Simulation summary

Q: What does r2SCAN give for the (10-10) surface of Zn4InGaO7 [P63/mmc]?
A: The VBM depth below vacuum is 5.58 eV.

Experimentally, RuO2 (Pa-3) has a bulk modulus of 399 GPa (cubic Pa-3).
Q: What does r2SCAN give for pyrite-type RuO2?
A: The bulk elastic modulus is 267 GPa.

Task: estimate the r2SCAN result for BaTb2O4 [Pnma, No. 62].
Answer: modulus of rigidity 62 GPa and Young's modulus E 161 GPa

Task: estimate the HSE06 result for Na2CdGeS4 [I-4, No. 82].
Answer: average volume per atom 25.2 Å^3/atom

Q: What does r2SCAN give for TmNi2Ge2 [I4/mmm]?
A: The enthalpy of formation is -0.70 eV/atom.

Task: estimate the r2SCAN result for Bi5O4F7 [Aea2, No. 41].
Answer: degree of flatness of the equilibrium particle shape 1.2

Task: estimate the HSE06 result for Sr3(BO3)P [P63/mmc].
Answer: theoretical E_g (direct) 3.18 eV and theoretical energy gap including spin-orbit interaction 2.92 eV

Task: estimate the r2SCAN result for a (121)-oriented BaSr7Cu16Si8Se32 surface [I222, No. 23].
Answer: surface formation energy 0.37 J/m2

Task: estimate the r2SCAN result for Zr4RhGa [I422, No. 97].
Answer: total magnetic moment per atom 0.00 μB per atom

Q: What does r2SCAN+U give for double perovskite Ca2CrTaO6?
A: The total magnetic moment per atom is 0.00 μB per atom.

Q: What does HSE06 give for Bi2O2(SO3) [Aem2, No. 39]?
A: The theoretical VBM–CBM gap is 3.95 eV.

Q: What does r2SCAN, against HSE06's band edges give for a Ga interstitial in rhombohedral BiAlO3?
A: The E_C − E_D is 0.27 eV, the energy of the defect's acceptor level (E_VBM = 0) is 3.87 eV and the trap depth of the deepest defect level, relative to the nearest band edge is 1.10 eV.